Ge4Se3Te (space group Cmmm) by r2SCAN meta-GGA => ΔHf -0.1 eV atom⁻¹